First-principles data

At the r2SCAN+D3(BJ) level, Na₅PF₂ (P4/mmm) shows an a of 4.523 Å, a lattice constant c of 7.735 Å, a mass per unit volume of 1.930 g/cm3, an average nearest-neighbor distance of 2.356 Å, a minimum distance from Na to its nearest neighbors of 2.247 Å and a longest Na–neighbour distance in the first coordination sphere of 2.299 Å.
At the DFT (PBEsol) level, tetragonal PbTiO₃ (-1% biaxial strain in the (001) plane) shows an a of 3.837 Å, a lattice constant c of 4.338 Å, a mass per unit volume of 7.882 g/cm3, an average nearest-neighbor distance of 1.988 Å, a minimum distance from Pb to its nearest neighbors of 2.491 Å and a longest Pb–neighbour distance in the first coordination sphere of 2.774 Å. Experiment gives unstrained PbTiO3 (P4mm) a density of 7.9 g/cm³ (single crystal). Experiment gives unstrained PbTiO3 (tetragonal perovskite (E2_1), P4mm) a = 3.9, c = 4.14 Å.
According to DFT (PBEsol), InPb₂NbO₆ (P4/mmm) has an a of 4.084 Å, a lattice constant c of 8.232 Å, a mass per unit volume of 8.687 g/cm3 and an average nearest-neighbor distance of 2.151 Å.
According to DFT (PBEsol), ZnIn₂Se₄ (Aem2) (+2.4% biaxial strain in the (001) plane) has an a of 8.228 Å, a unit cell dimension b of 8.235 Å, a lattice constant c of 11.19 Å, a mass per unit volume of 5.352 g/cm3, an average nearest-neighbor distance of 2.530 Å and a minimum distance from Se to its nearest neighbors of 2.460 Å. Experimentally, unstrained ZnIn2Se4 (tetragonal) has a density of 5.36 g/cm³ (experimental density).
According to DFT (PBEsol), SnGe (I4̄m2) (+1% uniaxial strain along [110]) has an a of 5.485 Å, a lattice constant c of 3.015 Å, a mass per unit volume of 7.007 g/cm3, an average nearest-neighbor distance of 2.844 Å, a minimum distance from Ge to its nearest neighbors of 2.844 Å and a longest Ge–neighbour distance in the first coordination sphere of 3.015 Å.
At the DFT (PBE) level, TaNbMn₂Ru₄ (R3̄m) (-2% biaxial strain in the (0001) plane) shows an a of 4.293 Å, a lattice constant c of 21.81 Å, a mass per unit volume of 11.28 g/cm3, an average nearest-neighbor distance of 2.639 Å, a minimum distance from Ru to its nearest neighbors of 2.637 Å and a longest Ru–neighbour distance in the first coordination sphere of 2.731 Å.
At the DFT (PBEsol) level, Li₈ZrO₆ (R3̄) (at 9 GPa) shows an a of 5.316 Å, a lattice constant c of 15.06 Å, a mass per unit volume of 3.281 g/cm3 and an average nearest-neighbor distance of 1.877 Å. Experiment gives Li8ZrO6 (R-3) at ambient pressure a density of 2.99 g/cm³.
According to PBE+U, GdPdPb₂ (Cmcm) has an a of 4.255 Å, a unit cell dimension b of 19.45 Å and a lattice constant c of 10.15 Å.
At the DFT (PBEsol) level, a two-dimensional (2D) nanosheet of WSeTe (+1% uniaxial strain in its plane, at right angles to a shortest lattice vector) shows an a of 3.371 Å, a unit cell dimension b of 5.882 Å, an average nearest-neighbor distance of 2.589 Å, a thickness between the outermost atoms of 3.752 Å, a minimum distance from W to its nearest neighbors of 2.529 Å and a longest W–neighbour distance in the first coordination sphere of 2.711 Å.
According to r2SCAN meta-GGA, Ba₂TiSnO₆ (Pmm2) (-1.6% uniaxial strain along [001]) has an a of 4.083 Å, a unit cell dimension b of 8.127 Å, a lattice constant c of 4.055 Å, a mass per unit volume of 6.630 g/cm3, an average nearest-neighbor distance of 2.139 Å and a minimum distance from Ti to its nearest neighbors of 1.859 Å.
According to DFT (PBE), Mg2ZnO3 (P-3m1) (+1% uniaxial strain along [0001]) has an a of 3.022 Å, a lattice constant c of 7.468 Å, a mass per unit volume of 4.553 g/cm3, an average nearest-neighbor distance of 2.132 Å, a minimum distance from Zn to its nearest neighbors of 2.173 Å and a longest Zn–neighbour distance in the first coordination sphere of 2.173 Å.
According to DFT (PBE), a sheet of NbWS4 has an a of 3.274 Å, a unit cell dimension b of 5.683 Å, an average nearest-neighbor distance of 2.432 Å, a thickness between the outermost atoms of 3.144 Å, a minimum distance from Nb to its nearest neighbors of 2.460 Å and a longest Nb–neighbour distance in the first coordination sphere of 2.486 Å.